Calculated properties

V6PN2 in #149 by GGA-PBEsol (remark: doubtful: the average over energy may be far from the value at the Fermi level itself, and can even change the other way) → density of states within about 0.4 eV of the Fermi level 0.703 states/eV per atom
Si2CGe in #8, +2.4% strain along the [100] axis, no transverse cell relaxation by DFT-LDA → density of states within about 0.4 eV of the Fermi level 0.150 states/eV per atom, energy relative to the unstrained cell 6.880 meV/atom, uniaxial stress, positive in tension 5.969 GPa
TaMo3S8 in P-6m2, -1.5% biaxial strain in the (0001) plane, other dimensions held by DFT-LDA → density of states within about 0.4 eV of the Fermi level 0.173 states/eV per atom
In6Sb5N in #157, -2.4% equibiaxial strain in (0001) by r²SCAN → density of states within about 0.4 eV of the Fermi level 0.077 states/eV per atom, energy relative to the unstrained cell 13.19 meV/atom, mean in-plane stress, positive in tension -2.874 GPa
Nb3MoSi8 in #10, using the W3MoSi8 cell parameters by GGA-PBE → density of states within about 0.4 eV of the Fermi level 0.289 states/eV per atom
Sn3Hf3P5N3 in #174, using the Sn3Ge3P5N3 cell parameters by r²SCAN → density of states within about 0.4 eV of the Fermi level 0.153 states/eV per atom
Na2PO8Br in #143, using the Na2PO8Cl cell parameters by DFT-LDA (remark: doubtful) → density of states within about 0.4 eV of the Fermi level 0.722 states/eV per atom
Mn3AgN in P-4m2, -1.5% biaxial strain in the (001) plane by GGA-PBE → density of states within about 0.4 eV of the Fermi level 0.820 states/eV per atom, largest spin moment on one atom 3.093 μB, energy relative to the unstrained cell 4.539 meV/atom, mean in-plane stress, positive in tension -3.649 GPa; vs measured: unstrained Mn3AgN (Pm-3m): ordered moment = 3.1 μB (for Mn)
Mo2Re2S5Se3 in Pm, +1.6% uniaxial strain along [010], other dimensions held by DFT-LDA → density of states within about 0.4 eV of the Fermi level 0.458 states/eV per atom
Si5C7 in Amm2 by r²SCAN+rVV10 → density of states within about 0.4 eV of the Fermi level 0.206 states/eV per atom
scheelite-type potassium tetraoxoruthenate(VII), +1.5% equibiaxial strain in (110) by GGA-PBEsol (remark: doubtful: the average over energy may be far from the value at the Fermi level itself, and can even change the other way) → density of states within about 0.4 eV of the Fermi level 0.538 states/eV per atom, spin polarisation near the Fermi level 55.37 %
As4SeS in #7, under 1 GPa by r²SCAN+D3(BJ) → density of states within about 0.4 eV of the Fermi level 0.297 states/eV per atom
Si7C4Ge3 in #160, under 6 GPa by PBE+D2 → density of states within about 0.4 eV of the Fermi level 0.238 states/eV per atom
La4Mn3FeSi4 in #25, -3% equibiaxial strain in (001) by WC → density of states within about 0.4 eV of the Fermi level 0.798 states/eV per atom, spin polarisation near the Fermi level -33.01 %, largest spin moment on one atom 1.933 μB
HfZrMoN3 in #156 by r²SCAN → density of states within about 0.4 eV of the Fermi level 0.482 states/eV per atom
CrTaNbC3 in #38, ↑↓↑↓ spin stacking of (100) planes by GGA-PBEsol → density of states within about 0.4 eV of the Fermi level 0.410 states/eV per atom, largest spin moment on one atom 1.869 μB, energy relative to the ferromagnetic start -31.45 meV per Cr atom